Calculated properties

brookite titanium dioxide in No. 61, sheared by +6.75% between the [100] and [001] axes; r²SCAN0; computed energy gap: 4.98 eV [expt.: unstrained TiO2 (brookite, Pbca): band gap 3.2 eV (direct)]
N2 Pb1 Si1 in No. 122; B3PW91; computed energy gap: 1.36 eV
Ga1 In1 Se1 Y2 in No. 8; HISS; computed energy gap: 0.00 eV
Be3 Se1 Te3 Zn1 in No. 6, (100) plane strained biaxially by -1%; DFT-HSE06; computed energy gap: 2.22 eV
ZnGa7 in Fm-3m; DFT-HSE06; computed energy gap: 0.00 eV
S1 Se3 Si2 in No. 5; GLLB-SC; computed energy gap: 4.28 eV
C2 I4 S2 in No. 14; evGW0@r²SCAN; computed energy gap: 2.88 eV
Sr2MgZn in P4/mmm, +2.25% shear strain between [100] and [001]; HISS; computed energy gap: 0.00 eV
Co1 La2 Ni1 Rh2 in No. 12, +0.8% [010] uniaxial strain; DFT-r2SCAN; computed energy gap: 0.00 eV
Ba3 O9 Sc2 W1 in No. 164; r²SCAN+D3(BJ); computed energy gap: 2.89 eV
Ge1 S5 Sr4 in No. 79, pressurized to 2 GPa; HSE12; computed energy gap: 3.31 eV
h-boron nitride, -0.75% [1-100] uniaxial strain; GW (G0W0@r²SCAN); computed energy gap: 6.10 eV [expt.: unstrained BN (hexagonal, P63/mmc): band gap 6.0 eV (direct)]
KNa2LaI6 in R3, +1% biaxial strain in the (0001) plane; DFT-PBEsol; computed energy gap: 3.18 eV
B1 Sc2 in No. 164, at the lattice parameters of Sc2C; revTPSS; computed energy gap: 0.00 eV
Ge1 Mo2 in No. 139; BEEF-vdW; computed energy gap: 0.00 eV
F5 Li1 O1 Rb2 Zr1 in No. 107; DFT-HSE06; computed energy gap: 6.93 eV
RbTaO3 (rubidium tantalate) in No. 148; DD-RSH-CAM; computed energy gap: 7.94 eV
Hf1 O4 Sn1 in No. 88; LC-ωPBE; computed energy gap: 10.75 eV
Heusler FeCo2Ge in Fm-3m, -1.2% uniaxial strain along [110]; DFT-HSE06; computed energy gap: 0.00 eV
Ag2 Ba1 Ge1 S1 Se3 in No. 1, +2% [100] uniaxial strain; GW (G0W0@r²SCAN); computed energy gap: 1.33 eV
Ca3CoC4 in C2/m, +1% biaxial strain in the (100) plane; mBEEF; computed energy gap: 0.00 eV
SrMgAu2Ga2 in P-3m1; HSEsol+SOC; computed energy gap: 0.00 eV
Bi1 Ge2 Sb1 Se5 in No. 8, -0.5% [100] uniaxial strain; DFT-r2SCAN; computed energy gap: 0.18 eV
In3 P1 Se3 Te1 Zn1 in No. 1; DFT-HSE06; computed energy gap: 1.64 eV